DFT results

With r2SCAN+rVV10, we obtain for Fe(110) bonded to wurtzite-type BeO(10−10) an equilibrium interfacial distance d0 of 2.16 angstrom.
Calculations on Cr(110) bonded to fluorite-type ThO2(111) with r2SCAN+rVV10 yield an equilibrium interfacial distance d0 of 1.52 angstrom.
With r2SCAN+rVV10, we obtain for Ir(001) on WSi2(101) (molybdenum disilicide structure) an equilibrium interfacial distance d0 of 1.73 angstrom.
With r2SCAN+rVV10, we obtain for CuZn(110) bonded to A-type sesquioxide-type La2O3(0001) an equilibrium interfacial distance d0 of 2.26 angstrom.